{"compound": "cubic InSb(111)A covered by trigonal Ta2C(0001)", "method": "r²SCAN+rVV10", "d_min (film–substrate) [Å]": 2.77, "interfacial dipole energy [eV]": 0.729}
{"compound": "Fm-3m Ag(111) on Fm-3m Na2S(111)", "method": "r²SCAN+rVV10", "d_min (film–substrate) [Å]": 2.75, "interfacial dipole energy [eV]": 1.77}